Computed values

Within HSE06 on r2SCAN+rVV10 geometries, h-BN-like GaN with 41.7% Sc substitution on the cation sublattice, layers constrained to be planar (zero stress, one Ga28Sc20N48 special quasirandom structure (SQS)) (remark: not checked against measurements) is found to have a valence band edge relative to the wurtzite VBM, with levels aligned at the anions of 0.94 eV and a conduction band minimum relative to that of the wurtzite phase, anion-aligned of -0.04 eV.

the aqueous cleavage of the Si-N bond of Si(NH2)F2-NHSiH3 (a cluster model of silicon nitride) by HF2⁻ (3 further explicit waters, etchant at 1 mol/L, associative path) was studied in r2SCAN-D4/SMD//B3LYP-D4 (remark: this method missed its lab check), where its ΔG(separated reactants → reactant complex) at 25 °C equals 20.8 kJ/mol, its ΔG‡(TS1) vs. separated reactants (Si–F formation + H transfer, 25 °C) equals 27.0 kJ/mol, its G(first intermediate, adduct) − G(separated reactants) at 25 °C equals -10.8 kJ/mol, its Gibbs free energy of TS2 (2 H transfers) relative to the separated reactants at 25 °C equals 11.2 kJ/mol, its Gibbs free energy change from the separated reactants to the second intermediate, an adduct, at 25 °C equals -11.9 kJ/mol and its product-complex free energy at 25 °C, referenced to the free reactants equals -98.6 kJ/mol.

Within LAK, oxygen vacancy in W(110)/a-Al2O3/W(110) stack (at interface 2, 1.3 Å away from the last atomic plane of the electrode, bonded to 1×Al and 3×W, 8.8×10¹³ cm⁻²) (remark: one site in one model; only its sign was checked against measurements) is found to have a shift of the metal/oxide barrier for electrons (positive toward higher effective work function) of -0.05 eV.

Within optB88-vdW//rev-vdW-DF2, the reaction Mo(NH2)F3* → Mo(NH2)F2* + F* on Mo/N-terminated β-Mo2N(001) (remark: the same calculation in rev-vdW-DF2 missed its lab check; an earlier saddle may be higher) is found to have an activation energy from the adsorbed reactant of 0.90 eV.

A Ga atom (bonded to 5 O at 1.86 to 2.06 Å) (the highest in coupling of 3 such) in non-crystalline In–Ga–Zn oxide with [In]:[Ga]:[Zn] = 2:2:1 (no defects, quench #5) was studied in r2SCAN with semicore states (remark: such values missed their lab check; a learned potential made the glass), where its ⁷¹Ga quadrupole coupling constant (C_Q) equals 3.3 MHz.

Within r2SCAN+rVV10 on rescaled r2SCAN geometries, H trapped at a vacancy of N in AlTi2N (space group P63/mmc) (H neighboring 6 Ti, incl. N vacancy formation, μ_H from H2(g), μ_N from pure N) (remark: not checked against measurements) is found to have a solution energy without ZPE correction of 4.21 eV and a dissolution energy with r2SCAN zero-point correction of 4.23 eV.

Within r2SCAN on HSE06 geometries, a V_{O}-V_{O} pair in α-Al2O3 (charge -1, spin 1/2, about Ci symmetry, nucleus: Al with 3 O at 1.88 to 2.06 Å, with the most spin, mean of 2 alike) (remark: the isotropic part lacks core polarization) is found to have an isotropic ²⁷Al HFCC of 241 MHz and an axial part b of the aluminum-27 hyperfine interaction (A∥ = A_iso + 2b) of 25.3 MHz.

A C atom (in C5H7O2; bonded to O and 2 C; one of 2 alike) of reacted acetylacetone (enol) (split into C5H7O2 (on Ga) and H (on O)) on clean (010) surface of β-Ga2O3 (adsorbed at a surface density of 0.73 × 10¹⁴ per cm²) was studied in HSE06 ΔSCF on r2SCAN+rVV10 geometries (remark: not checked against measurements; the surface is metastable, as it has a lower form; other products may be lower; less sure, as electrons probably drifted into a level that the hole pulls down), where its C 1s CLS (ref. C in gas-phase acacH, bonded to O and 2 C, heavy-neighbour distances 1.31, 1.38 and 1.49 Å) equals 0.57 eV.

Within RPBE, CdTe (space group F-43m) (sheared along [11-2] on (111), cell otherwise free to relax) (remark: the same calculation in r2SCAN missed its lab check; another distortion may set in much earlier) is found to have an ideal shear strength (first maximum of the true stress) of 2.33 GPa.

Within RPBE on rescaled rev-vdW-DF2 geometries, Pt in place of one Ru atom 0.2 Å below the Ru/Si-terminated CsCl-type RuSi(110) surface (remark: the same calculation in rev-vdW-DF2 missed its lab check on pure metals) is found to have a reaction energy ΔE for host + Pt(s) → Pt-substituted host + Ru(s) of -0.28 eV and an E_segr from a like site at 4.2 Å depth to this site (negative if exothermic) of -0.96 eV.

Within harmonic transition-state theory on RPBE//rev-vdW-DF2, the elementary step Si3H8* → SiH3SiH2SiH2* + H* on the Si-terminated (011) surface of PtSi (axes b < a < c) is found to have a log10 kb (s⁻¹ per site, unit coverages) at 300 °C of -2.6 and a log10 of the probability of reaction per surface impingement from the gas at 300 °C of -11.0.

One Xe atom in SiO2 in a low-density amorphous state was studied in r2SCAN on r2SCAN+rVV10 geometries (remark: not checked against measurements; the glass is a bond-switching model; in some cells the top is approximate, as no saddle converged), where its overall permeation barrier along the optimal minimum-energy path (MEP) through the glass, referenced to the isolated gas species (5-cell median) equals 0.73 eV and its activation energy for diffusion, from the most stable site to the top of the easiest path through the glass (median of 5 cells) equals 0.84 eV.

Within ωB97M-V/SMD//B3LYP-D4, the aqueous cleavage of the Si-N bond of Si(NH2)2(OH)-NHSiH3 (a cluster model of silicon nitride) by water (helped by HF) (3 further explicit waters, etchant at 1 mol/L, associative path) (remark: this method missed its lab check; probably overstates the barrier, as another protonated group would leave first; ωB97M-V's Si-N barriers are far below those from measured etch rates) is found to have a gas-phase electronic term ΔE‡_gas of the Gibbs energy of activation at 25 °C of 44.1 kJ/mol, an implicit-solvent correction to the activation free energy at 25 °C of 20.7 kJ/mol, a ZPE correction to the activation free energy at 25 °C of -12.0 kJ/mol, a thermal enthalpy term ΔH‡_therm of the Gibbs energy of activation at 25 °C of -3.9 kJ/mol and an entropic contribution (−TΔS‡) to the Gibbs free energy of activation at 25 °C of 9.0 kJ/mol.

Within DFT (PBEsol), Cu_6 cluster on TiN(111) with F at 100% of the next-layer N sites (lowest-energy structure found, unreacted with the surface) (remark: the same calculation in r2SCAN+rVV10 missed its lab check; an idealized termination) is found to have a binding energy per atom relative to isolated adatoms (positive = bound) of 2.12 eV, an E_detach (one atom to an isolated adatom) of 3.02 eV, an excess energy per atom relative to the bulk metal of 1.89 eV, a binding energy per atom relative to free atoms (positive = bound) of 2.19 eV, a fragmentation energy into adsorbed clusters of 4 and 2 atoms of 2.94 eV and a fragmentation energy into adsorbed clusters of 3 and 3 atoms of 3.43 eV.

Within r2SCAN meta-GGA, Mg2Ir5AlB2 (space group P4/mbm) (r2SCAN structure) is found to have an average carrier speed at the Fermi level of 7.10 ×10⁵ m/s.

the gas-phase reaction SiMe3(NMe2) + H2O → SiMe3(OH) + HNMe2 was studied in transition-state theory on r2SCAN-D4//PBE0-D3(BJ) (remark: not checked against measurements; the barrier from the reactants' complex may be much higher), where its common logarithm of the pseudo-unimolecular rate constant in s⁻¹ at 200 °C with the co-reactant at 100 Pa equals -6.2, its common logarithm of the pseudo-unimolecular rate constant in s⁻¹ at 300 °C with the co-reactant at 100 Pa equals -4.8 and its common logarithm of the pseudo-unimolecular rate constant in s⁻¹ at 400 °C with the co-reactant at 100 Pa equals -3.8.

HfCp(NMe2)3 adsorbed on bare NiAl(110) (adsorbed without dissociation, 1.08/nm²) was studied in vdW-DF2 (remark: the same calculation in r2SCAN+rVV10 missed its lab check), where its Ead (negative values indicate attraction to the surface) equals -0.68 eV.

Within r2SCAN+rVV10, tetragonal Hf0.5Zr0.5O2 (P42/nmc) doped with nitrogen on 3.12% of the anion sites, charge-balanced by oxygen vacancies on 1.56% of the O sites (Hf16Zr16O61N2 SQS supercell, one configuration, matched to the polar phase's (001) plane at 0% biaxial strain, own lowest-energy orientation) (remark: the tetragonal cell is distorted, and is tetragonal only on average) is found to have an average volume per cation of 33.60 Å³ and a mean of the two in-plane normal stresses (positive in tension) of 1.2 GPa.

the gas-phase reaction Mo(CH2CHCH2)4 → Mo(CH2CHCH2)2 + CH2CHCH2CH2CHCH2 was studied in rev-vdW-DF2//PBE0-D3(BJ) (remark: not checked against measurements; a ground state's spin is unsure), where its ΔH_rxn at 298 K equals 240.5 kJ/mol.

Within transition-state theory on PBE0-D3(BJ), the gas-phase reaction Al(NHMe)3 → AlH(NHMe)2 + HN=CH2 (remark: not checked against measurements; the saddle lies below the separated products) is found to have a common logarithm of the unimolecular rate coefficient in the high-pressure limit (s⁻¹), 200 °C of -7.7, a common logarithm of the unimolecular rate coefficient in the high-pressure limit (s⁻¹), 300 °C of -4.1 and a common logarithm of the unimolecular rate coefficient in the high-pressure limit (s⁻¹), 400 °C of -1.5.

gaseous InMe2(vinyl) was studied in PBE0-D3(BJ), where its magnitude of the dipole moment equals 0.18 D, its HOMO energy level equals -7.09 eV, its calculated H-L gap equals 5.88 eV, its ZPE equals 293.2 kJ/mol, its S⦵(298 K) equals 404 J/(mol K) and its harmonic wavenumber of the most intense infrared absorption equals 737 cm⁻¹.

Within DFT-LDA, polar orthorhombic (space group No. 29) HfO2 co-substituted with Y (3.12% of cation sites) and Gd (3.12% of cation sites) plus compensating O-site vacancies (1.56% of O sites) (unstressed, one Hf30YGdO63 SQS, uniform polarization inversion, polar → tetragonal → reversed polar) (remark: not checked against measurements; the tetragonal structure is distorted) is found to have a polarization switching barrier of 62.1 meV per formula unit, a ΔE between final and initial polarization states, E_final − E_initial, with dopants kept on their original sites of 19.2 meV per formula unit and a half of the polarisation reversal 2P_s along the c-axis of 51.6 μC/cm².

Within rev-vdW-DF2 with HSE06 band edges, Y on Ga's site in zinc-blende GaSb (space group F-43m) (with the pure elements as reservoirs) (remark: an unsure finite-size correction; not checked against measurements) is found to have a defect formation energy at mid-gap of -0.20 eV and a most stable charge state with the Fermi level at midgap of 0.00 e.

Within LAK on r2SCAN geometries, an O atom (bonded to 1 Ga and 2 Zn; 3.02 Å from the defect) at interstitial H (charge +1; as a hydroxyl; nearest metals Zn at 2.3 Å, Ga at 2.4 Å, Zn at 2.6 Å, Zn at 2.8 Å and Ga at 3.1 Å) in Ga-Zn-O in the amorphous phase (Ga:Zn at. ratio 2:1) (remark: such values missed their lab check; a learned potential made the glass; the sign means little, as η is near 1) is found to have a ¹⁷O quadrupolar coupling constant C_Q of -3.67 MHz.

Within B3LYP-D4/C-PCM, the first transition state in the aqueous cleavage of the Si-O bond of Si(OH)3-OAl(OH)2(H2O) (a cluster model of a silicate of Al) by HF2⁻ (3 further explicit waters, etchant at 1 mol/L, associative path; at this point: Si-F forms and H transfer) is found to have a Si–O_LG distance (LG: leaving group) of 1.611 angstrom, a magnitude of the imaginary vibrational frequency of 179 cm⁻¹, a Si-F distance (forming bond) of 2.196 angstrom and an angle between the incoming and leaving groups at the reaction center of 87 degrees.

Within transition-state theory with Eckart tunneling on PW6B95-D3(BJ)//ωB97X-D3(BJ), the ligand redistribution NbCl5(g) + AlH(CH3)2(g) → NbHCl4(g) + Al(CH3)2Cl(g) (remark: not checked against measurements; in ωB97M-V at 300 °C it's limited by collisions, so only an upper bound; overstated, as the saddle lies below the reactants) is found to have a base-10 logarithm of the limiting high-pressure rate constant k∞ in cm³ molecule⁻¹ s⁻¹ at 100 °C of -9.5, a base-10 logarithm of the limiting high-pressure rate constant k∞ in cm³ molecule⁻¹ s⁻¹ at 200 °C of -9.4, a base-10 logarithm of the limiting high-pressure rate constant k∞ in cm³ molecule⁻¹ s⁻¹ at 300 °C of -9.4 and a base-10 logarithm of the limiting high-pressure rate constant k∞ in cm³ molecule⁻¹ s⁻¹ at 400 °C of -9.4.

gaseous CF3CO (name: trifluoroacetyl radical) was studied in ωB97X-D3(BJ), where its C–F bond length equals 1.332 angstrom, its C–C distance equals 1.568 angstrom and its C–O bond length equals 1.167 angstrom.

Within RPBE + a Boltzmann size-effect model, CoMo2B2 (space group Immm) (grain-boundary-free, perfectly rough surfaces (p = 0), orientationally averaged) (remark: not checked against measurements; its bulk resistivity comes from a calculation that missed its lab check) is found to have a resistivity at 295 K for a film thickness of 5 nm of 33.5 uOhm cm, a resistivity at 295 K for a film thickness of 10 nm of 27.7 uOhm cm, a resistivity at 295 K for a film thickness of 20 nm of 24.8 uOhm cm and a resistivity at 295 K for a film thickness of 50 nm of 23.2 uOhm cm.

Within PBEsol ΔSCF on r2SCAN+rVV10 geometries, a C atom (in C3H9Si; bonded to 3 H and Si; one of 3 alike) of reacted SiMe3Cl (split into C3H9Si (on O) and Cl (on In)) on amorphous InGaZnO4 with 6.9 OH per nm² (coverage 0.86 per nm²) (remark: its lab check passed, but had no case like this; one small patch, and a learned potential made the glass; the surface is metastable, as it has a lower form; other products may be lower) is found to have a C 1s binding energy (referenced to the vacuum level of the adsorbate-free surface, calibrated to one measured line) of 289.40 eV.

Gd-substituted wurtzite GaN (8.33% cation-site substitution) ((0001) film, -2% biaxial strain, one Ga44Gd4N48 SQS, lowest-barrier unconstrained switching path found, 48 f.u.) was studied in HSE06 on r2SCAN+rVV10 geometries (remark: not checked against measurements), where its polarization switching barrier equals 95.0 meV per formula unit.

C (space group Fd-3m) (sheared along [1-10] on (110), cell otherwise free to relax) was studied in r2SCAN meta-GGA, where its shear-induced dilatation at 21% shear strain equals 0.4 %, its shear-induced dilatation at 24.5% shear strain equals 0.6 %, its shear-induced dilatation at 28% shear strain equals 0.9 %, its shear-induced dilatation at 31.5% shear strain equals 1.3 %, its shear-induced dilatation at 35% shear strain equals 1.7 % and its shear-induced dilatation at 38.5% shear strain equals 2.3 %.

Within rev-vdW-DF2, an ordered monolayer of the alcohol C8H18O (R-OH → RO* + ½ H2, R = octyl) on clean Cu(111) (surface density 4.55 molecules per nm², 1 in each cell) (remark: not checked against measurements) is found to have a monolayer formation energy per molecule from the uncoated substrate and the vapor (negative values favorable) of -0.79 eV, a SAM formation energy per area vs the unfunctionalized surface and gas-phase precursor (favorable when negative) of -3.6 eV/nm² and a substrate workfunction (WF) before SAM deposition of 5.08 eV.